Within HSE06, vacancy-mediated oxygen diffusion on the fluorine sublattice in orthorhombic YF₃ (charge state 0) (remark: this method missed its lab check) is found to have a three-dimensional diffusion barrier of 0.44 eV.